- Mg3Sn5O8 [Cmm2, no. 35]: rev-vdW-DF2 hole effective mass mh* harmonically averaged over directions 0.656 m0
- In6AsSb5 [P1, no. 1], Cd_In center (site 3 of 6), 1-in-18 replacement: r2SCAN+SOC (remark: doubtful: it includes the strain energy of another functional's geometry) substitutional energy 0.6 eV
- K2Rb3AuO2Te [Pmm2]: DFT-PBEsol (remark: doubtful) hole effective mass mh* harmonically averaged over directions 1.835 m0
- Sr5Cu3 [Fmmm, no. 69], Zn_Cu center (8-fold site), 1-in-12 replacement: WC (remark: doubtful: it includes the strain energy of another functional's geometry) substitutional energy -0.4 eV